DFT results

LC-ωPBE-D3(BJ)/SMD//B3LYP-D4 predicts that the aqueous cleavage of the B-N bond of B(OH)2-NHB(NH2)2 (a cluster model of boron nitride) by OH⁻ (3 additional explicit H₂O, etchant at 1 mol L⁻¹, associative reaction path) (remark: this method missed its lab check) has a Gibbs energy of the product complex relative to the separated reactants (25 °C) of -16.9 kJ/mol.
HSE06 on r2SCAN geometries gives a Zn atom (neighbours O at 1.95, 2.00, 2.11, 2.16 and 2.17 Å; nearest metal In at 3.16 Å; 4.5 Å from the defect) at interstitial H (charge 0; as H on metal; nearest metals Zn at 1.8 Å, Zn at 2.4 Å, Ga at 2.4 Å, In at 2.5 Å and In at 2.9 Å) in glassy InGaZnO4 (remark: a learned potential made the glass; the isotropic part lacks core polarization; this form is never the stable one in HSE06) an isotropic ⁶⁷Zn hyperfine coupling of -2.3 MHz, a principal ⁶⁷Zn hyperfine value (smallest in size) of -0.7 MHz, a principal ⁶⁷Zn hyperfine value (middle in size) of -2.9 MHz and a principal ⁶⁷Zn hyperfine value (largest in size) of -3.4 MHz.
optB88-vdW//rev-vdW-DF2 gives PH2 adsorbed on the Cu(111) surface (remark: the same calculation in rev-vdW-DF2 missed its lab check) a formation energy (against PH3(g) and H2(g)) of -0.68 eV.
r2SCAN+rVV10 predicts that SiF2 adsorbate on NH2/NH-terminated β-Si3N4(0001) (6.0 NH2 nm⁻², 6.0 NH nm⁻²) (coverage 0.67 per nm², reacted: SiNH2F2 (with NH2 from the surface, on Si)) (remark: not checked against measurements; other products may be lower) has a reactive adsorption energy from the gas (negative if exothermic) of -1.96 eV.
RPBE//r2SCAN+rVV10 gives the reaction GeH2* → Ge* + H2(g) (elimination from an adsorbed fragment; the group's H leaves with one of its own H atoms) bridging neighbouring atoms of two dimers in one row (Ge and Ge) on otherwise adsorbate-free Si(001)-(2×1) capped by one monolayer of Ge (periodic surface cell, 2.36 nm²) (remark: not checked against measurements; other bonds change too; the surface rearranged as it relaxed) an activation barrier of 1.05 eV and a reverse barrier (from the adsorbed products) of 1.11 eV.
r2SCAN ΔSCF gives an O atom (neighbours Ga at 1.83 Å (which has 4 O), In at 2.13 Å (5 O), In at 2.16 Å (5 O)) in In-Ga-Zn oxide (amorphous, 2:1:1 metal atomic ratio) (quenched structure 7, no defects) (remark: not checked against measurements; a learned potential made the glass) a core-level O 1s binding-energy shift (relative to its element's mean in the defect-free film) of -0.11 eV.
DLPNO-CCSD(T)/CBS//B3LYP-D4 plus ωB97M-V/SMD solvation gives the reaction of HF with Si(OSiH3)F2–OSiH3 (model compound for SiO2) that cleaves the Si–O linkage in aqueous solution (2 additional explicit H₂O, etchant at 1 mol L⁻¹, associative reaction path) (remark: this method missed its lab check; rough, as its top isn't a saddle) a Gibbs energy barrier at 25 °C (largest rise from the reactants or any minimum reached first) of 54.9 kJ/mol and a log10 of the Eyring rate per bond in s⁻¹ (25 °C, 1 mol/L of etchant) of 3.2.
PBEsol on r2SCAN geometries gives an extra Cu atom in amorphous Si4O5N2 (charge 0, mean over cells) (remark: not checked against measurements; a learned potential made the glass; charge or spin leaves the guest in some cells; a lower path may be missing) a barrier to migrate 10 Å from its lowest site of 2.50 eV.
r2SCAN meta-GGA gives an In atom (bonded to 6 O; 3.84 Å from the defect) at an O vacancy holding one H (charge +1; as H on metal; the missing O was bonded to 3 In and 1 Zn; nearest metals In at 2.0 Å, In at 2.4 Å, In at 2.5 Å, Zn at 2.9 Å and In at 3.4 Å) in In-Ga-Zn oxide (amorphous, 5:1:3 metal atomic ratio) (remark: not checked against measurements; a learned potential made the glass; the structure isn't a minimum in HSE06; without the cell's charged background, about 0.2 eV higher per unit of positive charge; with the core hole its sign may differ) an initial-state In 1s binding-energy shift (relative to its element's mean in the defect-free film) of -0.29 eV and an initial-state In 1s binding-energy shift (relative to the same atom without the defect) of -0.08 eV.
HSE06-D3//r2SCAN+rVV10 predicts that atomic O adsorbed on hydroxylated monoclinic ZrO2(-111), with 2.3 terminal OH, 2.3 bridging OH and 2.3 H2O per nm² (at an adsorbate coverage of 0.75 per square nanometre) (remark: not checked against measurements) has an adsorption energy (negative if bound) of -2.42 eV and an adsorption energy (against half a free O2 molecule) of 0.29 eV.
PBEsol ΔSCF on r2SCAN+rVV10 geometries predicts that a C atom (bonded to 2 H, C and Ga; one of 3 alike) of intact adsorbed GaEt3 on (2×2)-O_fcc/Ir(111) at θ_O = 0.25 (surface concentration Γ = 0.98 nm⁻²) (remark: not checked against measurements; at best metastable, as a reacted form is lower) has a core-level C 1s binding-energy shift (relative to C bonded to 2 H, C and Ga in gaseous GaEt3, after adding the adsorbate-free surface's work function) of -0.95 eV.
PBE0-D3(BJ)//ωB97X-D3(BJ) predicts that the gas-phase dissociative ionization e⁻ + WI2 → WI⁺ + I + 2 e⁻ (remark: not checked against measurements; includes a large, rough spin-orbit shift) has a thermochemical threshold energy at 0 K of 10.82 eV.
rev-vdW-DF2 predicts that F adatom on Al-terminated RuAl(100) (remark: this method missed its lab check) has an adsorption energy (negative if bound) of -5.93 eV and a formation energy (against HF(g) and H2(g)) of -2.04 eV.
r2SCAN on HSE06 geometries predicts that a gallium vacancy adjacent to an oxygen dopant on an arsenic site in zinc-blende gallium monoarsenide in F-43m (charge -1, spin 1/2, about Cs symmetry, nucleus: O with 3 Ga at 2.00 Å, part of the defect, 4.35 Å from the atom with the most spin) has a quadrupole coupling eQVzz/h of ¹⁷O of 7.40 MHz and a net spin on the atom (in its Voronoi cell) of 0.002 electrons.
RPBE//rev-vdW-DF2 predicts that the reaction Ru(PhEt)(chd)* → Ru(chd)* + PhEt* on Ru(0001) precovered with 10.1 H per nm² (1.59 nm² cell, PhEt: ethylbenzene, chd: 1,3-cyclohexadiene) (remark: the search may have missed a lower arrangement of the layer; the path may rise further; only an estimate, as no saddle converged; the reactant is unbound in this method, so this means little) has an activation barrier from the adsorbed reactant of 1.51 eV.
rev-vdW-DF2 gives CH3CH(CH3)OH adsorbed on N/Ti-terminated TiN(100) (remark: this method missed its lab check) an adsorption energy (negative if bound) of -0.82 eV and a formation energy (against CH4(g), H2O(g) and H2(g)) of 1.31 eV.
r2SCAN+rVV10//rev-vdW-DF2 predicts that the elementary step SiHI2* + * → SiI2* + H* on TaSi2(10-12) with Si termination (remark: the same calculation in rev-vdW-DF2 missed its lab check) has an activation barrier from the adsorbed reactant of 0.22 eV.
PBEsol + a wind-force scattering model predicts that the jump of one solute Sn atom into a neighboring Au vacancy in Au in Fm-3m (2.92 Å jump with fractional vector 0, 0.5, 0.5) (remark: the same calculation in r2SCAN missed its lab check) has an electron-wind coefficient K, the wind's effective charge times the resistivity (negative if pushed along the electron flow) (current along the jump) of -261 μΩ cm.
PBE0-D3(BJ)/SMD//B3LYP-D4 gives Ge–H bond scission by H2F3⁻(aq) in the GeH(GeH3)2-H cluster model of germanium (3 additional explicit water molecules, 1 M etchant, direct pathway without adduct formation) (remark: this method missed its lab check) a Gibbs energy of the reactant complex relative to the separated reactants (25 °C) of 29.4 kJ/mol, a Gibbs energy of the transition state relative to the separated reactants (Ge-F forms, Ge-H breaks and H transfer, 25 °C) of 135.9 kJ/mol and a Gibbs energy of the product complex relative to the separated reactants (25 °C) of 36.2 kJ/mol.
r2SCAN+rVV10 gives Pt single atom on suspended monolayer h-BN containing a four-atom vacancy cluster (N + 3 nearest neighbours) (remark: this method missed its lab check) a binding energy (at its deepest site, against the free atom, positive if bound) of 7.81 eV, an energy relative to bulk Pt (at its deepest site) of -1.70 eV and an energy relative to an adatom on the pristine sheet (at its deepest site) of -6.10 eV.
HISS gives F on O's site in amorphous In-Zn oxide (In:Zn = 1:2) (Fermi level at the conduction band minimum, against ½F2 and ½O2) (remark: a learned potential made the glass; not checked against measurements; some sites trap no further electrons) a standard deviation over sites of the formation energy (charge +1) of 0.30 eV.
HSE06 hybrid DFT gives a Si dangling bond (backed by three Si) near the interface of SiO2 on Si(001) under 1.5% biaxial tension (in the silicon, 0.9 Å away from interface 2) (remark: one site in one model; this method failed its lab check) a vertical level above valence band of Si (charge 0 to -1) of 1.07 eV, a relaxation energy after the vertical transition (charge 0 to -1) of 0.19 eV, a vertical level above valence band of Si (charge -1 to 0) of 0.58 eV, a relaxation energy after the vertical transition (charge -1 to 0) of 0.30 eV and a mass-weighted displacement ΔQ between the charge states (0/-1) of 2.3 amu^½ Å.
a collision-limit estimate on ωB97M(2)//PBE0-D3(BJ) gives the gas-phase reaction GeCl(OiPr)3 → Ge(OiPr)3 + Cl (remark: not checked against measurements) a log10 of an upper bound on the high-pressure rate constant in s⁻¹ (200 °C) of -28.0, a log10 of an upper bound on the high-pressure rate constant in s⁻¹ (300 °C) of -20.0 and a log10 of an upper bound on the high-pressure rate constant in s⁻¹ (400 °C) of -14.4.
r2SCAN+rVV10 predicts that silicon (110), monolayer hydrogen-terminated (one H per top Si atom), after 0.8 H per nm² are replaced by bromine (1.25 nm^2 surface supercell) has a mean Bader charge (added Br bonded to 1 Si) of -0.69 e and a mean Br-Si bond length (added Br bonded to 1 Si) of 2.260 Å.